r²SCAN+U gives BiCuCr2O8 in I-4m2 a V/N of 13.0 Å³ per atom.

DFT-r2SCAN predicts that hexagonal Ti2SiN in P63/mmc has a V/N of 12.2 Å³ per atom.